First-principles data

formula & system & functional & remark & result \\
\hline
CH$_{2}$/TiN(100), clean surface & coverage 0.86 per nm², intact & r2SCAN+rVV10 & - & shortest bond from adsorbate C to surface Ti 2.16 Å; shortest bond from adsorbate C to surface N 1.46 Å; largest change in C-H bond length on adsorption 0.032 Å \\
monatomic carbon adsorbed on the (110) facet of gamma-phase TiAl terminated by aluminum atoms & - & rev-vdW-DF2 & - & shortest bond from adsorbate C to surface Ti 1.97 Å; shortest bond from adsorbate C to surface Al 2.01 Å \\
CH$_{3}$CC on Si/Ti-terminated Ti$_{5}$Si$_{3}$(0001) & - & rev-vdW-DF2 & the program warned about an electronic state & shortest bond from adsorbate C to surface Ti 1.97 Å; shortest bond from adsorbate C to surface Si 1.98 Å; longest C-C bond length within the adsorbate 1.52 Å; C-H bond length within the adsorbate 1.10 Å \\
CoCp(CO)2 adsorbed on bare C54-TiSi2(001) & coverage 0.64 per nm², intact & rev-vdW-DF2 & the thin slab distorts; the surface is metastable, as it has a lower form; at best metastable, as a reacted form is lower in r2SCAN+rVV10; a bond of the surface opens & shortest bond from adsorbate C to surface Ti 2.13 Å \\